Computed values

holes self-trapped as a peroxide in the +2 charge state in amorphous gallium zinc oxide (Ga:Zn atomic ratio 2:1), residing within a few Å of oxygen at the upper edge of the valence band, initially bound to zinc at 1.86, 1.87 and 1.90 Å, E_F at the bottom of the conduction band, relative to the film without defects by HISS (remark: a learned potential made the glass; not checked against measurements, and a related check on crystals missed; one site in one model) -> formation energy in charge state +2 5.79 eV
CC(O)C(O)O on the (111) surface of copper by rev-vdW-DF2 (remark: this method missed its lab check) -> formation energy relative to CH4(g), H2O(g) and H2(g) 7.16 eV
hydrogen at an interstitial site near the junction of monoclinic-phase HfO2(001) and amorphous SiO2, 4.4 Å into the amorphous SiO2 from interface 2, bonded to 1 O at charge +1, bonded to 1 Si at charge -1, Fermi level at the VBM of monoclinic HfO2, against H2 molecules by HSE06 (remark: one site in one model; its depth differs with its charge; not checked against measurements) -> defect formation energy in charge state +1 -2.31 eV
one excess H2O in molecular or dissociated (2 OH) form in a-InGaZnO (In/Ga/Zn = 1/1/4), at a site beside a void where it rests at charge 0 as two hydroxyls, with O bonded to Zn at 2.06 Å, Zn at 2.14 Å, In at 2.20 Å, and O bonded to Zn at 2.06 Å, In at 2.20 Å, Fermi level at the conduction band minimum, against water vapour by HISS (remark: a learned potential made the glass; not checked against measurements, and a related check on crystals missed; without dispersion; one site in one model) -> formation energy in charge state 0 -1.36 eV
molecular O2 interstitial defect in low-density a-InGaZnO4 (5.53 g/cc), site: beside a void, form at q = 0: triplet O2, metal bonds: none on either O, E_C − E_F = 0 eV, reference: O2(g) by HISS (remark: a learned potential made the glass; not checked against measurements, and a related check on crystals missed; without dispersion; one site in one model) -> formation energy in charge state 0 0.54 eV, formation energy in charge state -1 -0.53 eV
Mo(CO)(NO) on the (111) surface of molybdenum by optB88-vdW//rev-vdW-DF2 (remark: the same calculation in rev-vdW-DF2 missed its lab check; some starts fell apart, so it may be short-lived) -> formation energy relative to Mo(s), CH4(g), H2O(g), NH3(g) and H2(g) 1.48 eV
SiCl2CH2CHCH2 adsorbed on Si-terminated CoSi2(111) by optB88-vdW//rev-vdW-DF2 (remark: the same calculation in rev-vdW-DF2 missed its lab check) -> formation energy relative to CH4(g), SiH4(g), HCl(g) and H2(g) -0.14 eV
Ru(cyclo[C(CH2)CHCHCHCH])(MeCp) adsorbed on Ru(0001) by RPBE//rev-vdW-DF2 (remark: the same calculation in rev-vdW-DF2 missed its lab check) -> formation energy (reference species: Ru(s), CH4(g), H2(g)) 14.32 eV
interstitial O in amorphous In-Ga-Zn oxide (In:Ga:Zn = 2:1:2), at a site where it rests at charge 0 as a peroxide ion, with O bonded to Zn at 2.00 Å, In at 2.14 Å, and O bonded to Zn at 1.93 Å, In at 2.27 Å, Fermi level at the conduction band minimum, against ½O2 by HSE06 (relaxed in HSE06) (remark: a learned potential made the glass; not checked against measurements, and a related check on crystals missed; one site in one model) -> formation energy in charge state 0 0.64 eV, formation energy in charge state -1 0.71 eV, formation energy in charge state -2 -0.11 eV
CHCHCH on Si-terminated hexagonal MoSi2(10-11) by optB88-vdW//rev-vdW-DF2 (remark: the same calculation in rev-vdW-DF2 missed its lab check) -> ΔE_f [CH4(g)/H2(g) reference] 2.32 eV
RhCl2 adsorbed on Si-terminated MnP-type RhSi(011) (axes b < a < c) by RPBE//rev-vdW-DF2 (remark: the same calculation in rev-vdW-DF2 missed its lab check; some starts fell apart, so it may be short-lived) -> formation energy (reference species: Rh(s), HCl(g), H2(g)) -0.87 eV
Mo(NH2) bound to the (001) face of β-Mo2N terminated by both molybdenum and nitrogen by RPBE//rev-vdW-DF2 (remark: the same calculation in rev-vdW-DF2 missed its lab check) -> formation energy (reference species: Mo(s), NH3(g), H2(g)) 1.18 eV
O-vacancy defect near the Hf0.5Zr0.5O2(100) (orthorhombic)/SiO2 (amorphous) interface, 4.5 Å into the orthorhombic Hf0.5Zr0.5O2 from interface 1, at a site bonded to 2 Hf + 1 Zr, Fermi level at the VBM of orthorhombic Hf0.5Zr0.5O2, against O2 molecules by HSE06 (remark: one site in one model; not checked against measurements) -> defect formation energy in charge state +2 -1.74 eV, defect formation energy in charge state +1 2.26 eV, defect formation energy in charge state 0 6.45 eV
Me-amd adsorbed on Al/Rh-terminated RhAl(110), Me-amd: N,N'-dimethylacetamidinate by r2SCAN+rVV10//rev-vdW-DF2 (remark: the same calculation in rev-vdW-DF2 missed its lab check) -> formation energy relative to CH4(g), NH3(g) and H2(g) 3.62 eV
CH3NH adsorbate on TaSi2(10-12), Si-terminated by optB88-vdW//rev-vdW-DF2 (remark: the same calculation in rev-vdW-DF2 missed its lab check) -> formation energy relative to CH4(g), NH3(g) and H2(g) -0.42 eV
O vacancy filled by one H in amorphous In-Ga-Zn oxide, In:Ga:Zn atomic ratio 1:3:6, mean across 8 sites, each next to 1 Ga and 3 Zn, Fermi level at the bottom of the conduction band, with respect to ½O2 and ½H2 by HSE06 (remark: a learned potential made the glass; not checked against measurements) -> formation energy in charge state +1 3.37 eV